Simulation summary

crystal; system; method; remark; result
Si2H6* → 2 SiH3* at the Si-terminated tetragonal MoSi2(112) surface covered beforehand by 4.8 Cl per square nanometre; 1.24 nm² cell; r2SCAN+rVV10//rev-vdW-DF2; "not checked against measurements; the surface itself rearranges; the layer rearranges into a higher form than its reference, and a lower one may exist"; energy change of the surface reaction, each species adsorbed on its own -0.50 eV
GeS2 (amorphous); reaction Ge-S + H2 → Ge-H + H-S of one molecule with one Ge-S bond, at one 2.26 Å bond picked as typical, with the attacked Ge bonded to 4 S, and the leaving S to 2 Ge at an angle of 82° to the bond; rev-vdW-DF2 on r2SCAN+rVV10 geometries; "the same calculation in r2SCAN+rVV10 missed its lab check on reaction energies; a learned potential made the glass"; reaction energy ΔE referenced to the isolated molecule and the bare glass, negative if favorable 0.39 eV
splitting of surface-bound SiH3CH3 into surface-bound SiH2CH3 and H on the Co/Si-terminated (100) face of CoSi already carrying 4.3 PF3 adsorbates per square nanometer; 1.17 nm² cell; rev-vdW-DF2; not checked against measurements; energy change of the surface reaction, each species adsorbed on its own 0.11 eV
La2Si2O7 (amorphous); reaction Si-O + NH3 → Si-NH2 + H-O of one molecule with one Si-O bond, at one 1.63 Å bond picked for a low transition state, with the attacked Si bonded to 4 O, and the leaving O to 1 Si and 2 La at angles of 100° and 130° to the bond; r2SCAN+rVV10; "this method missed its lab check on reaction energies; a learned potential made the glass; other bonds change too; the search is unsure in glasses with a metal; includes a lasting rearrangement of the glass"; reaction energy ΔE referenced to the isolated molecule and the bare glass, negative if favorable -0.29 eV
the reaction CHCHCCC* → C2H2* + CCC* on Co/Si-terminated CoSi2(110); -; r2SCAN+rVV10//rev-vdW-DF2; not checked against measurements; energy change of the surface reaction, each species adsorbed on its own 1.05 eV
reaction Al(Me-amd)(CH3)2* → Al(Me-amd)(CH3)* + CH3* on Al/Cu-terminated θ-CuAl2(101); Me-amd: N,N'-dimethylacetamidinate; RPBE//rev-vdW-DF2; this method puts whole depositions too far uphill; energy change of the surface reaction, each species adsorbed on its own -0.29 eV
Al(CH3)* + H* → Al* + CH4* on the Pt(111) surface; -; r2SCAN+rVV10//rev-vdW-DF2; this method puts whole depositions too far uphill; energy change of the surface reaction, each species adsorbed on its own 0.86 eV
the reaction cyclo[CCH2CHCHCH]* → cyclo[CCHCHCHCH]* + H* on Hf/N-terminated HfN(100); -; optB88-vdW//rev-vdW-DF2; not checked against measurements; energy change of the surface reaction, each species adsorbed on its own -1.03 eV
CCHCHCCHC* fragmentation step giving CCHCHC* + CHC* on a RuAl(110) slab with an Al/Ru mixed termination; -; optB88-vdW//rev-vdW-DF2; not checked against measurements; energy change of the surface reaction, each species adsorbed on its own -0.10 eV
reaction HCOOH* → HCO* + OH* on Ir(111) precovered with 1.9 (MeCp) per nm²; 1.61 nm² cell; rev-vdW-DF2; not checked against measurements; energy change of the surface reaction, each species adsorbed on its own -0.01 eV
step SiI* → I* + Si* on HfSi(210) (Si termination, axes b < c < a); -; r2SCAN+rVV10//rev-vdW-DF2; not checked against measurements; energy change of the surface reaction, each species adsorbed on its own -0.46 eV
non-crystalline SiO2 bearing 4.1 surface OH groups per nm²; "reaction O-H* + (O)2Zr(NEtMe)2* → (O)3Zr(NEtMe)* + HNEtMe (later ligand exchange; following O-H* + Zr(NEtMe)4 → O-Zr(NEtMe)3* + HNEtMe and then O-H* + O-Zr(NEtMe)3* → (O)2Zr(NEtMe)2* + HNEtMe; the grafted Zr is bonded to two O of the surface), 1.45 nm² cell"; r2SCAN+rVV10; "not checked against measurements; one patch of a glass that a learned potential made"; E_rxn to the separated products, at the best site found 0.13 eV
H-terminated Si(001)-(2×1) with rebonded SB steps; reaction SiH3(g) + H* → SiH4(g) (abstraction by a radical) at a surface Si atom that is rebonded to a step, 4.73 nm² cell; r2SCAN+rVV10; not checked against measurements; "energy change on going from the separated reactants to the separated products -0.49 eV; energy change from separated reactants to products still adsorbed on the surface -0.72 eV; E_des of the gaseous product 0.24 eV"
Si3H8* → SiH3SiH2* + SiH3* on the Si/Ti-terminated C54-TiSi2(131) surface, indexed with a < b < c; -; RPBE//rev-vdW-DF2; "not checked against measurements; an adsorbate has partly split"; energy change of the surface reaction, each species adsorbed on its own -1.37 eV
Ge(111), with one H on each top Ge atom; "etch step (*Ge)GeCl3 → *GeCl + GeCl2(g) (GeCl2 leaving; once the site has reacted with 2 HCl), 1.25 nm² cell"; HSE06-D3(BJ)//r2SCAN+rVV10 with a ωB97M-V cluster correction; "r2SCAN+rVV10 missed its lab check on desorption; may include the relief of strain in an etched pit"; ΔE_rxn (to separated products) 0.85 eV
reaction Co(tmeda)(C2H4)Cl* → Co(tmeda)Cl* + C2H4* on Co(0001); tmeda: tetramethylethylenediamine; optB88-vdW//rev-vdW-DF2; "this method puts whole depositions too far uphill; a bond is so stretched that an adsorbate may be little more than its pieces; a pose with a barely broken bond is lower"; energy change of the surface reaction, each species adsorbed on its own -0.61 eV
elementary step AlF3* + * → AlF2* + F* on NiAl(100) with Al termination; -; rev-vdW-DF2; this method puts whole depositions too far uphill; energy change of the surface reaction, each species adsorbed on its own 0.14 eV
reaction Ti(CH3)(Cp)* → Ti(CH3)* + (Cp)* on Si/Ti-terminated Ti5Si3(0001); -; rev-vdW-DF2; "this method puts whole depositions too far uphill; the program warned about an electronic state"; energy change of the surface reaction, each species adsorbed on its own 0.23 eV
the reaction SiICH3* → SiCH3* + I* on Si-terminated Mo5Si3(110); -; optB88-vdW//rev-vdW-DF2; not checked against measurements; energy change of the surface reaction, each species adsorbed on its own -0.62 eV
hydrogenated amorphous silicon carbonitride (SiCN:H) with 21% H (modelled as Si46N32C26H28); reaction Si-H + HBr → Si-Br + H2 of one molecule with one Si-H bond, at one 1.5 Å bond picked as typical, with the attacked Si bonded to H at 1.50, C at 1.78, C at 1.82 and C at 1.97 Å, and the leaving H to 1 Si; r2SCAN+rVV10; "this method missed its lab check on reaction energies; the glass is a bond-switching model; this glass's gap and easiest reactions may be those of defects"; reaction energy (relative to the gas-phase molecule and pristine glass, by-product in the gas phase, negative if exothermic) -0.91 eV
the reaction NHN* → N2* + H* on Rh(100); -; RPBE//rev-vdW-DF2; not checked against measurements; energy change of the surface reaction, each species adsorbed on its own -0.29 eV
Si4O5N2 (amorphous); reaction Si-O + HBr → Si-Br + H-O of one molecule with one Si-O bond, at one 1.64 Å bond picked for a low transition state and for a low product, with the attacked Si bonded to 3 O and 1 N, and the leaving O to 2 Si at an angle of 94° to the bond; r2SCAN+rVV10; "this method missed its lab check on reaction energies; a learned potential made the glass"; reaction energy ΔE referenced to the isolated molecule and the bare glass, negative if favorable -0.47 eV
a-Si3N4 with 4.3 NH2/nm² and 4.3 NH/nm²; "etch step (*N)Si(OH)3 + H2O(g) + H2O(g) → *NH + H2O(g) + Si(OH)4(g) (H2O breaking the last Si-N back bond, with a second H2O as the proton's relay; once the site has reacted with 2 H2O), at the Si that starts bonded to O at 1.62, O at 1.64, O at 1.64 and N at 1.75 Å, whose 1.75 Å bond breaks, 1.16 nm² cell"; RPBE//r2SCAN+rVV10; "not checked against measurements; its edge-sharing tetrahedra may be unusually reactive; one patch of a glass that a learned potential made; one site of one small amorphous model; the surface is metastable, as it has a lower form"; "ΣE(isolated products) − ΣE(isolated reactants) -0.84 eV; relative energy of the adsorbed product state (separated reactants = 0) -1.14 eV; E_des (both gaseous products together) 0.30 eV"
breakdown of W(CO)4 already adsorbed on tungsten (110) into W(CO)3* and CO*; -; r2SCAN+rVV10//rev-vdW-DF2; "this method puts whole depositions too far uphill; a ligand is bound by another atom than usual"; energy change of the surface reaction, each species adsorbed on its own -0.25 eV
reaction Al(CH3)3* + ZrBr4* → Al(CH3)3Br* + ZrBr3* on Al-terminated D023-ZrAl3(110); -; r2SCAN+rVV10//rev-vdW-DF2; this method puts whole depositions too far uphill; energy change of the surface reaction, each species adsorbed on its own 1.32 eV
H-precovered GaN(0001); "reaction GeH4(g) + H* → GeH3* + H2(g) (exchange with a surface group; the molecule's H atom bonds to the surface group's H atom, and the rest of the molecule stays on the surface) at a surface Ga atom, H on three top atoms in four, 1.05 nm² cell"; RPBE//r2SCAN+rVV10; not checked against measurements; "energy change on going from the separated reactants to the separated products 0.03 eV; energy change from separated reactants to products still adsorbed on the surface 0.23 eV; E_des of the gaseous product -0.20 eV"
SiH4* → SiH3* + H* on Ru(0001) precovered with 11.8 F/nm²; 1.02 nm² cell; rev-vdW-DF2; "not checked against measurements; an adsorbed state may be short-lived"; energy change of the surface reaction, each species adsorbed on its own -0.01 eV
CH3CH(CH3)NH* dissociating to CH3CH(CH3)N* + H* on Al/Cu-terminated η2-CuAl(001) (b < c < a); -; RPBE//rev-vdW-DF2; not checked against measurements; energy change of the surface reaction, each species adsorbed on its own 0.93 eV
HCHO* → CH2* + O* on Mo(110) already carrying 12.5 × 10¹⁴ CO/cm²; 1.12 nm² cell; rev-vdW-DF2; not checked against measurements; energy change of the surface reaction, each species adsorbed on its own -1.30 eV
the reaction SiH3CH3* → SiH2CH3* + H* on Ni/Si-terminated NiSi(111) precovered with 2.6 PF3 per nm²; 1.16 nm² cell; r2SCAN+rVV10//rev-vdW-DF2; "not checked against measurements; the layer rearranges into a higher form than its reference, and a lower one may exist"; energy change of the surface reaction, each species adsorbed on its own -1.23 eV
wurtzite ZnO(0001) with a bridging hydroxyl coverage of 5.6 OH/nm²; reaction OH* + EtOH → OEt* + H2O (surface group's replacement), 1.08 nm² cell; rev-vdW-DF2//r2SCAN+rVV10; "not checked against measurements; the polar slab has an unscreened field; the product isn't quite the equation's"; "energy change on going from the separated reactants to the separated products -0.11 eV; energy change from separated reactants to products still adsorbed on the surface -1.10 eV; E_des of the gaseous product 0.99 eV"
reaction CH4* → CH3* + H* on Ni-terminated δ-Ni2Si(100) (axes b < a < c) precovered with 7.6 CH3 per nm²; 1.05 nm² cell; RPBE//rev-vdW-DF2; "not checked against measurements; the layer rearranges into a higher form than its reference, and a lower one may exist; the search may have missed a lower arrangement of the layer"; energy change of the surface reaction, each species adsorbed on its own 2.41 eV